Computed values

PBEsol gives cerium disilicide(1 1 0) surface [I41/amd] (10.0 Å thick layer) (remark: doubtful: the average over energy may be far from the value at the Fermi level itself, and can even change the other way) a density of states within about 0.2 eV of the Fermi energy of 2.034 states/eV per atom.

PBEsol predicts that NiAgCu2In2(11-20) surface [P3m1] (6.6 Å thick layer) (remark: doubtful) has a density of states within about 0.2 eV of the Fermi energy of 0.459 states/eV per atom.

HISS+SOC predicts that CaLa2P(11-20) surface [R-3m] (4.0 Å thick layer) has a density of states within about 0.2 eV of the Fermi energy of 0.971 states/eV per atom.

LDA gives a (10-10) film of Hf6ZnSn2 (about 13 Å thick (on the ordered crystal's own axes)) (remark: doubtful: the average over energy may be far from the value at the Fermi level itself, and can even change the other way) a density of states within about 0.2 eV of the Fermi energy of 1.068 states/eV per atom.

LDA gives Mg2LaSnGe(1 0 0) surface [I4mm] (11.0 Å thick layer) (remark: doubtful) a density of states within about 0.2 eV of the Fermi energy of 0.526 states/eV per atom.

PBEsol gives Ti5Zn4Al(1 1 0) surface [P4/mmm] (7.9 Å thick layer) a density of states within about 0.2 eV of the Fermi energy of 1.129 states/eV per atom, a spin polarization near the Fermi level of -1.47 % and a largest single-site spin moment (m_max) of 0.942 Bohr magnetons.

vdW-DF-C09 predicts that LaScPt2Ge2(10-10) surface [P-3m1] (11.3 Å thick layer) has a density of states within about 0.2 eV of the Fermi energy of 0.625 states/eV per atom.

rVV10 predicts that a sheet of VSe2 [P63/mmc] (2 layers) has a density of states within about 0.2 eV of the Fermi energy of 0.409 states/eV per atom, a spin polarization near the Fermi level of -30.19 % and a largest single-site spin moment (m_max) of 0.945 Bohr magnetons.

PBEsol gives UPt(11-20) surface [R-3m] (7.1 Å thick layer) a density of states within about 0.2 eV of the Fermi energy of 2.437 states/eV per atom, a spin polarization near the Fermi level of 41.39 % and a largest single-site spin moment (m_max) of 1.784 Bohr magnetons.

TM predicts that BaMgCu2 [R-3m] has a density of states within about 0.2 eV of the Fermi energy of 0.593 states/eV per atom and an avg. Fermi velocity v_F of 5.170 10⁵ m/s.

WC predicts that In2PSb [P21/m] has a density of states within about 0.2 eV of the Fermi energy of 0.390 states/eV per atom.

OFR2 predicts that Co2Ga2Ge [P-3m1] has a density of states within about 0.2 eV of the Fermi energy of 0.663 states/eV per atom.

r2SCAN gives MoRh3Zn2 [P4/mmm] a density of states within about 0.2 eV of the Fermi energy of 0.588 states/eV per atom.

WC predicts that CaFeNiSi2 [I-4m2] has a density of states within about 0.2 eV of the Fermi energy of 0.516 states/eV per atom.

rev-vdW-DF2 gives MgScZr2(1 1 0) surface [P4mm] (6.7 Å thick layer) a density of states within about 0.2 eV of the Fermi energy of 1.514 states/eV per atom.

r2SCAN predicts that the (110) surface of InSn2Te4 [I-42d] (3.7 Å film) has a density of states within about 0.2 eV of the Fermi energy of 0.684 states/eV per atom.

PBEsol gives MoPt3(1 1 0) surface [Pmmm] (6.8 Å thick layer) a density of states within about 0.2 eV of the Fermi energy of 0.873 states/eV per atom.

LDA gives ZnAl(1 0 0) surface [P4/nmm] (7.0 Å thick layer) (remark: doubtful) a density of states within about 0.2 eV of the Fermi energy of 0.408 states/eV per atom.

r2SCAN+rVV10+SOC predicts that the (010) surface of Au2ZnAl2 [Pmmn] (10.8 Å film) (remark: doubtful) has a density of states within about 0.2 eV of the Fermi energy of 0.257 states/eV per atom.

PBEsol gives the (101) surface of Ba3Sr4 [I4/mmm] (14.2 Å film) a density of states within about 0.2 eV of the Fermi energy of 1.472 states/eV per atom.

r2SCAN+rVV10 predicts that BaCoSi(1 0 0) surface [P4/nmm] (7.8 Å thick layer) has a density of states within about 0.2 eV of the Fermi energy of 0.630 states/eV per atom, a spin polarization near the Fermi level of 4.84 % and a largest single-site spin moment (m_max) of 0.307 Bohr magnetons.

HSE12s gives ZrGa2Al3(0 0 1) surface [C2/c] (7.8 Å thick layer) a density of states within about 0.2 eV of the Fermi energy of 0.272 states/eV per atom.

HSE06 gives Ca6GaAl(1 0 0) surface [I4/mmm] (5.2 Å thick layer) (remark: doubtful) a density of states within about 0.2 eV of the Fermi energy of 0.656 states/eV per atom.

r2SCAN+SOC gives Nb5Ir4Pd(1 0 1) surface [P4/mmm] (5.6 Å thick layer) a density of states within about 0.2 eV of the Fermi energy of 1.103 states/eV per atom.

rVV10 gives Hf2TaSe6 [R-3] a density of states within about 0.2 eV of the Fermi energy of 0.435 states/eV per atom, a shear modulus (VRH average) of 24.94 GPa, a Young's modulus (Voigt–Reuss–Hill average) of 61.54 GPa, a stiffness matrix element C11 of 115.7 GPa, a stiffness matrix element C12 of 25.37 GPa and a stiffness matrix element C13 of 12.69 GPa.

r2SCAN gives PdNiSn4(1 0 1) surface [P4/mmm] (11.0 Å thick layer) a density of states within about 0.2 eV of the Fermi energy of 0.476 states/eV per atom.

GAM predicts that B2 RhGa has a density of states within about 0.2 eV of the Fermi energy of 0.388 states/eV per atom and an avg. Fermi velocity v_F of 4.609 10⁵ m/s.

PBEsol gives MnNiSe2(10-10) surface [P-3m1] (9.4 Å thick layer) a density of states within about 0.2 eV of the Fermi energy of 0.480 states/eV per atom, a spin polarization near the Fermi level of 24.40 % and a largest single-site spin moment (m_max) of 3.603 Bohr magnetons.

TM predicts that MoVSe4 [Pm] has a density of states within about 0.2 eV of the Fermi energy of 0.604 states/eV per atom.

HISS gives the (100) surface of Ca2Pd2Cu [Immm] (8.5 Å film) a density of states within about 0.2 eV of the Fermi energy of 0.243 states/eV per atom.

PBEsol predicts that Sc5Pt4Ga [P4/mmm] has a density of states within about 0.2 eV of the Fermi energy of 0.630 states/eV per atom.

GAM gives nickel digermanide(1 1 1) surface [Fm-3m] (13.1 Å thick layer) a density of states within about 0.2 eV of the Fermi energy of 0.433 states/eV per atom.